Q: What does AM05 give for CrMgRh2 (No. 123)?
A: The formation energy per atom is -0.2 eV per atom.

Q: What does SevenNet-0 (machine-learned potential) give for AuSn2Sr (No. 63) (-2% axial strain in the [100] direction)?
A: The volume is 28 Å^3/atom.